Computed values

Rb3Cd2FeCl9 (space group C2/m) was studied in r²SCAN+U+rVV10, where its Cl 3p electron count per atom (filled states) equals 5.7 and its centre of gravity of the occupied Cl 3p states with respect to the top of the valence band equals -2.18 eV.
Within r2SCAN meta-GGA, GaTa4C2S (space group P-6m2, No. 187) is found to have a Ta 5d electron count per atom (filled states) of 3.9, a centroid of the occupied Ta 5d PDOS (E_F = 0) of -4.14 eV, a Ga 4s electron count per atom (filled states) of 1.2, a centroid of the occupied Ga 4s PDOS (E_F = 0) of -6.86 eV, a Ga 4p electron count per atom (filled states) of 2.2 and a centroid of the occupied Ga 4p PDOS (E_F = 0) of -3.34 eV.
Within r2SCAN meta-GGA, the copper silicide Cu3Si (space group P63/mmc, No. 194) is found to have a Cu 3d electron count per atom (filled states) of 9.7, a centroid of the occupied Cu 3d PDOS (E_F = 0) of -3.43 eV, a Si 3p electron count per atom (filled states) of 3.7 and a centroid of the occupied Si 3p PDOS (E_F = 0) of -4.16 eV.
Ni2CoGa intermetallic (space group C2/m, No. 12) was studied in r2SCAN meta-GGA, where its Ni 3d electron count per atom (filled states) equals 8.9, its centroid of the occupied Ni 3d PDOS (E_F = 0) equals -2.09 eV, its Co 3d electron count per atom (filled states) equals 7.8, its centroid of the occupied Co 3d PDOS (E_F = 0) equals -2.70 eV, its Ga 4s electron count per atom (filled states) equals 1.3 and its centroid of the occupied Ga 4s PDOS (E_F = 0) equals -7.79 eV.
the silver platinum gold oxide AgPtAuO4 (space group Imma, No. 74) was studied in r2SCAN meta-GGA, where its Ag 4d electron count per atom (filled states) equals 9.8, its centroid of the occupied Ag 4d PDOS (E_F = 0) equals -2.51 eV, its Pt 5d electron count per atom (filled states) equals 7.6, its centroid of the occupied Pt 5d PDOS (E_F = 0) equals -4.17 eV, its Au 5d electron count per atom (filled states) equals 8.9 and its centroid of the occupied Au 5d PDOS (E_F = 0) equals -4.85 eV.
the titanium indium germanide Ti4InGe7 (space group I-4m2, No. 119) was studied in r2SCAN meta-GGA, where its Ti 3d electron count per atom (filled states) equals 3.0, its centroid of the occupied Ti 3d PDOS (E_F = 0) equals -1.94 eV, its In 5s electron count per atom (filled states) equals 1.0, its centroid of the occupied In 5s PDOS (E_F = 0) equals -6.45 eV, its In 5p electron count per atom (filled states) equals 2.1 and its centroid of the occupied In 5p PDOS (E_F = 0) equals -4.87 eV.
FrCmSe2 (space group R-3m, No. 166) was studied in r²SCAN+rVV10, where its Cm 6d orbital occupancy per atom equals 1.8, its Cm 5f orbital occupancy per atom equals 7.1, its occupied Cm 5f band center relative to the VBM equals -2.44 eV, its Se 4p electron count per atom (filled states) equals 4.8 and its centre of gravity of the occupied Se 4p states with respect to the top of the valence band equals -1.47 eV.
Within r2SCAN meta-GGA, TlCsGeF6 (space group P312, No. 149) is found to have a Ge 4s electron count per atom (filled states) of 0.5, a centre of gravity of the occupied Ge 4s states with respect to the top of the valence band of -7.44 eV, a Ge 4p electron count per atom (filled states) of 0.7, a centre of gravity of the occupied Ge 4p states with respect to the top of the valence band of -4.51 eV, a F 2p electron count per atom (filled states) of 5.6 and a centre of gravity of the occupied F 2p states with respect to the top of the valence band of -2.60 eV.
C11H14N4O9 (space group P21, No. 4) was studied in r²SCAN+rVV10, where its N 2p electron count per atom (filled states) equals 2.4 and its centre of gravity of the occupied N 2p states with respect to the top of the valence band equals -7.53 eV.
Within r²SCAN+U+rVV10, (NH4)2Fe(C2O4)Cl3·2H2O (space group P21/m, No. 11) is found to have a N 2p electron count per atom (filled states) of 4.2, a centre of gravity of the occupied N 2p states with respect to the top of the valence band of -7.08 eV, a H 1s electron count per atom (filled states) of 0.4, a centre of gravity of the occupied H 1s states with respect to the top of the valence band of -7.20 eV, a Fe 3d electron count per atom (filled states) of 5.7 and a centre of gravity of the occupied Fe 3d states with respect to the top of the valence band of -5.65 eV.
SrRh6Sn6 intermetallic (space group Immm, No. 71) was studied in r2SCAN meta-GGA, where its Rh 4d electron count per atom (filled states) equals 8.4, its centroid of the occupied Rh 4d PDOS (E_F = 0) equals -2.46 eV, its Sn 5s electron count per atom (filled states) equals 1.4, its centroid of the occupied Sn 5s PDOS (E_F = 0) equals -7.78 eV, its Sn 5p electron count per atom (filled states) equals 2.6 and its centroid of the occupied Sn 5p PDOS (E_F = 0) equals -3.48 eV.
the yttrium rhodium iridium boride Y2Rh2Ir3B4 (space group Fmmm, No. 69) was studied in r2SCAN meta-GGA, where its B 2p electron count per atom (filled states) equals 2.5 and its centroid of the occupied B 2p PDOS (E_F = 0) equals -4.86 eV.